Calculated properties

## R3m-phase InGaZnO₄ doped on the Zn site at Ta/(Ta + Zn) = 25 at.% (3.1×10²¹ Ta atoms/cm³), crystalline, Ga and Zn in distinct layers, ordered neutral dopants, lattice constants fixed at pristine r2SCAN values, dopant site symmetry m, SOC neglected
TASK on r²SCAN geometries results
remark: not checked against measurements; another form is close in energy, and other methods may prefer it; dopant states pin the Fermi level, so the carrier count is an estimate; the valence band edge is ill-defined
mean energy of the majority-spin Ta d level in the conduction band (above the valence band edge): 4.14 eV
bottom of the majority-spin Ta d level in the conduction band (above the valence band edge): 3.54 eV
top of the majority-spin Ta d level in the conduction band (above the valence band edge): 5.19 eV
filling of the majority-spin Ta d level in the conduction band: 80 %
share on Ta of the majority-spin Ta d level in the conduction band: 63 %